Simulation summary

compound, symmetry, theory, volume [A^3/atom]
Pb3PtS7Te, No. 160, MS-PBEl, 28